Calculated properties

| formula | case | theory | remark | result |
|---|---|---|---|---|
| calcium–cesium neutral-atom pair in isolation | lowest state found, V(r)/(Z_1Z_2e²/4πε_0r) | scalar-relativistic r²SCAN | not checked against measurements | ratio of the interatomic potential to the unscreened nuclear Coulomb repulsion at 0.25 Å 0.176; ratio of the interatomic potential to the unscreened nuclear Coulomb repulsion at 0.3 Å 0.136; ratio of the interatomic potential to the unscreened nuclear Coulomb repulsion at 0.35 Å 0.107; ratio of the interatomic potential to the unscreened nuclear Coulomb repulsion at 0.4 Å 0.0866; ratio of the interatomic potential to the unscreened nuclear Coulomb repulsion at 0.45 Å 0.0710; ratio of the interatomic potential to the unscreened nuclear Coulomb repulsion at 0.5 Å 0.0589 |
| germanium–silver neutral-atom pair in isolation | lowest state found, V(r)/(Z_1Z_2e²/4πε_0r) | scalar-relativistic r²SCAN | not checked against measurements | ratio of the interatomic potential to the unscreened nuclear Coulomb repulsion at 2.2 Å -0.000168 |